DFT results

With r2SCAN, we obtain for a Nd7O24Sc8Th(10-2) slab (#6) a surface energy per unit area of 1.27 J m⁻².
With r2SCAN, we obtain for a CrN4VZr2(10-13) slab (#194) a surface energy per unit area of 1.52 J m⁻².
Calculations on a Pd6SiSr2(0001) slab (#166) with r2SCAN yield a surface energy per unit area of 1.13 J m⁻².
Calculations on an IrNW2(10-10) slab (#187) with r2SCAN yield a surface energy per unit area of 3.06 J m⁻².
With r2SCAN+rVV10, we obtain for a BeF2(1-12) slab (#2) a surface energy per unit area of 0.52 J m⁻².
Calculations on a CdCu4Zr(311) slab (#216) with r2SCAN yield a surface energy per unit area of 1.80 J m⁻².
With r2SCAN+rVV10, we obtain for the (107) surface of ThTe (I41md) a surface energy per unit area of 1.12 J m⁻².
With r2SCAN, we obtain for the (213) surface of Si2BP (I-42d) (remark: may be polar) a surface energy per unit area of 1.85 J m⁻².
With r2SCAN, we obtain for an AsCu3Se4Si2(001) slab (#8) a surface energy per unit area of 0.37 J m⁻².
Measurements on V (bcc, Im-3m) find a mean surface energy of 2.5 J/m². Calculations on a body-centered cubic V(100) slab with r2SCAN yield a surface energy per unit area of 2.59 J m⁻².
With r2SCAN, we obtain for the (20-25) surface of Li3Ta5V3Fe3Co5Si8 (R3m) (no spin) (remark: may be polar) a surface energy per unit area of 2.50 J m⁻².
Calculations on the (001) surface of Ca4Cd3ZnHf8O24 (Pmc21) with r2SCAN yield a surface energy per unit area of 1.55 J m⁻².
Calculations on the (210) surface of NaBaSnSbO6 (F-43m) with r2SCAN (remark: may be polar) yield a surface energy per unit area of 1.48 J m⁻².
With r2SCAN, we obtain for the (101) surface of Li4Ir3Al5 (Imm2) a surface energy per unit area of 1.26 J m⁻².
Calculations on an AgIn2Zr5(411) slab (#140) with r2SCAN yield a surface energy per unit area of 1.56 J m⁻².
When O2Zr (monoclinic, P21/c) is measured, the mean surface energy is 1.9 J/m² (surface enthalpy, derived from experimental data). Calculations on an anatase-type O2Zr(101) slab with PBEsol yield a surface energy per unit area of 0.89 J m⁻².
With r2SCAN, we obtain for the (10-13) surface of MnNi3Sn2 (P-3m1) a surface energy per unit area of 1.14 J m⁻².
With r2SCAN, we obtain for a Ga2Y(11-20) slab (#191) a surface energy per unit area of 1.40 J m⁻².
With r2SCAN+rVV10, we obtain for a monoclinic C2Sr(111) slab a surface energy per unit area of 0.56 J m⁻².
Calculations on a Cs2Cu2I6Mg(102) slab (#11) with r2SCAN+rVV10 yield a surface energy per unit area of 0.20 J m⁻².
Calculations on the (111) surface of GdGa (Cmcm) with r2SCAN yield a surface energy per unit area of 1.09 J m⁻².
Calculations on a Ba2HfO6Ta(0001) slab (#164) with r2SCAN yield a surface energy per unit area of 1.39 J m⁻².
With r2SCAN, we obtain for a H2InLaRu(10-11) slab (#194) a surface energy per unit area of 1.10 J m⁻².
With r2SCAN, we obtain for an Al2O4V(121) slab (#74) (remark: may be polar) a surface energy per unit area of 1.67 J m⁻².
With r2SCAN+rVV10, we obtain for an ordered NaSe0.5S0.5(11-20) slab (#187) a surface energy per unit area of 0.50 J m⁻².
Calculations on a Bi3Cs6F20K(310) slab (#42) with r2SCAN+rVV10 yield a surface energy per unit area of 0.25 J m⁻².
With r2SCAN, we obtain for an Al7Co8Zn(211) slab (#221) a surface energy per unit area of 2.67 J m⁻².
With r2SCAN, we obtain for an ordered Sn0.125Ge0.5Si0.375(310) slab (#215) a surface energy per unit area of 1.21 J m⁻².
With r2SCAN+rVV10, we obtain for an As10CdCs4Sb4(010) slab (#5) a surface energy per unit area of 0.16 J m⁻².
With r2SCAN, we obtain for the (01-12) surface of TlBa2TaO6 (R-3) a surface energy per unit area of 1.06 J m⁻².
With r2SCAN, we obtain for a Ge3Hf4(100) slab (#220) a surface energy per unit area of 1.86 J m⁻².
With r2SCAN, we obtain for a Hf2N8Sr3Ta2(100) slab (#12) a surface energy per unit area of 0.86 J m⁻².